PBEsol on HSE06 geometries predicts that a defect pair of lithium substituting for aluminum and yttrium substituting for aluminum in AlN (charge -1, spin 1/2, about Cs symmetry, nucleus: Al with 4 N at 1.84 to 1.91 Å, 4.67 Å from the atom with the most spin, mean of 2 alike) has a ²⁷Al quadrupolar coupling constant of -3.37 MHz and a net unpaired spin inside the atomic Voronoi polyhedron of 0.005 electrons. PBEsol on HSE06 geometries predicts that a defect pair of carbon substituting for aluminum and chlorine substituting for oxygen in alpha-Al2O3 (charge +1, spin 1/2, about C1 symmetry, nucleus: Al with 6 O at 1.85 to 2.17 Å, 2.8 Å from the atom with the most spin) has a ²⁷Al quadrupolar coupling constant of 6.61 MHz and a net unpaired spin inside the atomic Voronoi polyhedron of 0.004 electrons.